{"formula": "cubic Ca6SnO8", "sg": "Fm-3m, No. 225", "xc": "DFT (r2SCAN)", "distance to the next valence band [eV]": 0.00}
{"formula": "monoclinic Sb2AsSe", "sg": "Cm, No. 8", "xc": "r2SCAN+rVV10", "field gradient Vzz (As) [×10²¹ V/m²]": -4.84, "field gradient's asymmetry (As)": 0.54, "quadrupole coupling size (As) [MHz]": 36.4, "highest NQR line (As) [MHz]": 19.1, "field gradient Vzz (Se) [×10²¹ V/m²]": 9.68, "field gradient's asymmetry (Se)": 0.16}